Crystal, System, Method, Remark, Result
M-phase (P21/c) HfO₂ (111) film with 5 layers of metal ions and vacuum on both sides, "double-sided NH₃ adsorption, 3 per side per 49 Å² cell", r2SCAN+rVV10, not checked against measurements, average bond length of surface NH₃ bonded to 1 metal atom 2.37 Å; mean Bader charge of surface μ_1-NH₃ 0.04 e; ⟨M–O⟩ bond length of 2-coordinated surface O atoms 2.05 Å; average Bader charge of 2-fold coordinated surface O -1.31 e; ⟨M–O⟩ bond length of 3-coordinated surface O atoms 2.13 Å; average Bader charge of 3-fold coordinated surface O -1.32 e
freestanding (001)-oriented tetragonal Hf₀.₅Zr₀.₅O₂ (P42/nmc) thin film with a thickness of 6 cation layers, "3.6 x 3.6 x 5.2 Å reference cell for hkl, interleaved Hf and Zr planes, top and bottom surfaces each with 1 NH₃ adsorbed per 26 Å² cell", r2SCAN+rVV10, "not checked against measurements; the film left that phase as it relaxed, and what it became depends on the search", average bond length of surface NH₃ bonded to 1 metal atom 2.38 Å; mean Bader charge of surface μ_1-NH₃ 0.05 e; ⟨M–O⟩ bond length of 2-coordinated surface O atoms 2.04 Å; average Bader charge of 2-fold coordinated surface O -1.30 e; ⟨M–O⟩ bond length of 3-coordinated surface O atoms 2.06 Å; average Bader charge of 3-fold coordinated surface O -1.30 e
"slab model of the orthorhombic Pca21 ZrO₂ (001) surface (free-standing, 6 cation layers)", "[001] polar axis, two-sided NH₃ adsorption, 1 per side per 27 Å² cell, sides defined by the as-cut polarization", r2SCAN+rVV10, "not checked against measurements; the film left that phase as it relaxed, and what it became depends on the search", "average length of the bond from NH₃ to its 1 coordinating metal ion at the positive polar termination 2.36 Å; avg. Bader partial charge of NH₃ (bound to 1 cation, positive polar surface) 0.07 e; avg. O bond length (O CN = 2, positive polar face) 1.99 Å; average Bader charge on O atoms bonded to 2 cations at the positively polarized surface -1.25 e; avg. O bond length (O CN = 4, positive polar face) 2.22 Å; average Bader charge on O atoms bonded to 4 cations at the positively polarized surface -1.38 e"
a free-standing (100) film of 6 cation layers cut from rutile (P42/mnm) TiO2, "2×2 cell, with 3 NH3 taken up on each face per 54 Å² cell", r2SCAN+rVV10, not checked against measurements, average bond length of surface NH₃ bonded to 1 metal atom 2.26 Å; mean Bader charge of surface μ_1-NH₃ 0.07 e; ⟨M–O⟩ bond length of 2-coordinated surface O atoms 1.87 Å; average Bader charge of 2-fold coordinated surface O -1.14 e; ⟨M–O⟩ bond length of 3-coordinated surface O atoms 1.98 Å; average Bader charge of 3-fold coordinated surface O -1.20 e
a free-standing (110) film of 4 cation layers cut from rutile (P42/mnm) GeO2, "2×1 cell, with 1 NH3 taken up on each face per 36 Å² cell", r2SCAN+rVV10, not checked against measurements, average bond length of surface NH₃ bonded to 1 metal atom 2.05 Å; mean Bader charge of surface μ_1-NH₃ 0.17 e; ⟨M–O⟩ bond length of 2-coordinated surface O atoms 1.82 Å; average Bader charge of 2-fold coordinated surface O -1.26 e; ⟨M–O⟩ bond length of 3-coordinated surface O atoms 1.90 Å; average Bader charge of 3-fold coordinated surface O -1.29 e
substrate-free alpha-Al₂O₃ film (R-3c corundum) with (11-20) orientation and 6 layers of cations, "NH₃ adsorbed on both surfaces at 2 per 36 Å² each, indexed to lattice parameters 4.8, 4.8 and 13.0 Å", r2SCAN+rVV10, not checked against measurements, average bond length of surface NH₃ bonded to 1 metal atom 2.00 Å; mean Bader charge of surface μ_1-NH₃ -0.03 e; ⟨M–O⟩ bond length of 2-coordinated surface O atoms 1.80 Å; average Bader charge of 2-fold coordinated surface O -1.58 e; ⟨M–O⟩ bond length of 3-coordinated surface O atoms 1.87 Å; average Bader charge of 3-fold coordinated surface O -1.65 e